Simulation summary

NaBeAs in P63/mmc was studied in HSE06, on the structure from r²SCAN, where its ε∞ (HSE06) equals 7.07.